PBE+D3(BJ) predicts that LiAgI2O6 in P3 (remark: doubtful: it includes the strain energy of another functional's geometry) has an energy of mixing from LiIO3 and AgIO3 in the P63 structure of 41.05 meV/atom.